- α-quartz SiO2, O-site C neighboring a K interstitial (C(O)–K(i)), total magnetic moment 0 μB for q = +3 and 1 μB for q = +2: HISS (remark: it has rearranged away from the named sites; the same atoms are lower as another defect; the pair isn't bound at some charges; an unsure charge correction; such values missed their lab check) structural relaxation energy of the q = +3 state from the atomic positions of the q = +2 state 2.12 eV, structural relaxation energy of the q = +2 state from the atomic positions of the q = +3 state 2.42 eV
- monoclinic ZrO2 (P21/c), Bi on Zr's site, net spin 1 μB at charge 0 and 0 μB at charge -1: DD-r²SCAN (remark: one charge is never the lowest (negative U); such values missed their lab check) structural relaxation energy of the q = 0 state from the atomic positions of the q = -1 state 0.89 eV, dimensionless Huang–Rhys coupling constant S for the defect relaxing in charge state 0 from its charge -1 geometry 15, accepting-mode phonon energy ħΩ for charge state 0, along the 0/-1 configuration coordinate 54 meV, structural relaxation energy of the q = -1 state from the atomic positions of the q = 0 state 0.98 eV, dimensionless Huang–Rhys coupling constant S for the defect relaxing in charge state -1 from its charge 0 geometry 16, accepting-mode phonon energy ħΩ for charge state -1, along the 0/-1 configuration coordinate 54 meV